Calculated properties

Within HSE12s, LiZrPtGa (F-43m) is found to have a calculated band-gap energy of 1.6 eV. Ag2Bi2O2SSe (P4mm) was studied in HSE06+D3, where its calculated band-gap energy equals 1.2 eV. Y2Ni2Zn (Immm) was studied in SCAN+rVV10, where its calculated band-gap energy equals 0.0 eV. Within rVV10, C14H10P4 (P-1) is found to have a calculated band-gap energy of 1.9 eV. Within HSE06, InSe2 (P1) is found to have a calculated band-gap energy of 1.5 eV. Hf2GaC (R3m) was studied in HSE06, where its calculated band-gap energy equals 0.0 eV. CrCo (P-6m2) was studied in HSE06, where its calculated band-gap energy equals 0.0 eV. Ga7N2P5 (I-4m2) (uniaxially strained by +2.25% along [001], zero transverse strain) was studied in HSE06, where its calculated band-gap energy equals 1.1 eV. Within HSE06, Sr2AuO2I (R-3m) (in the unit cell of Ba2AuO2I) is found to have a calculated band-gap energy of 3.7 eV. Ge3AsO4F3 (R3) (at 4 GPa) was studied in optB88-vdW, where its calculated band-gap energy equals 3.6 eV. TiMnAg6 (P4/mmm) (on the lattice of TiMnPd6) was studied in BEEF-vdW, where its calculated band-gap energy equals 0.0 eV. Within HSE06, CaLaMn4Ge4 (P4/mmm) is found to have a calculated band-gap energy of 0.0 eV. Within HSEsol, BeCd6Te7 (R3) is found to have a calculated band-gap energy of 1.8 eV. SnB2TiO6 (R-3) was studied in PBEsol, where its calculated band-gap energy equals 1.9 eV. RbBi2NbSe6 (C2/m) was studied in r2SCANh (remark: doubtful), where its calculated band-gap energy equals 0.8 eV. Within LDA (VWN), SbNiF6 (R-3) (at 6 GPa) is found to have a calculated band-gap energy of 0.0 eV. Co2NiIr2Al5 (P1) (ordered, space group P1) was studied in HSE06, where its calculated band-gap energy equals 0.0 eV. Within optB88-vdW, CZGeS (Ama2) is found to have a calculated band-gap energy of 0.4 eV. As measured, Cu2ZnGeS4 (orthorhombic, Pmn21) has a band gap of 2.04 eV. HfZrO4 (Cmmm) (+2.25% shear strain between [100] and [001]) was studied in r²SCAN, where its calculated band-gap energy equals 4.1 eV. Within r2SCAN+D3(BJ), alpha-krypton(II) fluoride is found to have a calculated band-gap energy of 3.3 eV. Lu6Se5 (C2/m) (+1.6% biaxial strain parallel to (001)) was studied in PBEsol, where its calculated band-gap energy equals 0.0 eV. Within LDA, NiCuAl4 (P3m1) is found to have a calculated band-gap energy of 0.0 eV. Ba2NiI (P2_1/m) was studied in HSE06, where its calculated band-gap energy equals 0.0 eV. Within WC, Sc2Cu2GeSiSb2 (P-4m2) is found to have a calculated band-gap energy of 0.0 eV. LiHg2InSe2S2 (P-4) (+2% biaxial strain in (001), no Poisson relaxation) was studied in HSE03, where its calculated band-gap energy equals 1.3 eV. BaSrZr2O6 (R3m) was studied in HISS, where its calculated band-gap energy equals 5.7 eV. Within r2SCAN+SOC, Au4Ga3Bi3 (P3m1) (-1% biaxial strain parallel to (0001)) is found to have a calculated band-gap energy of 0.0 eV. Within PBEsol, YOH (F-43m) (in the unit cell of LaOH) is found to have a calculated band-gap energy of 3.2 eV. In the lab, YOH (fcc) shows an optical gap of 3.6 eV (film, direct allowed transitions, approximate value). Rh2CoNiAl4 (R-3m) (on the lattice of Rh2CoPtAl4) was studied in HSE06, where its calculated band-gap energy equals 0.0 eV. FePS (P21/c) was studied in PBEsol, where its calculated band-gap energy equals 0.6 eV. Experimentally, it has a band gap of 0.25 eV (arsenopyrite type, ceramic, thermal gap, from data above 500 K, resistivity versus temperature). BaMg2AsBi (P3m1) was studied in r²SCAN, where its calculated band-gap energy equals 1.0 eV. Within HISS, MnFe2Co3 (C2/m) is found to have a calculated band-gap energy of 0.0 eV.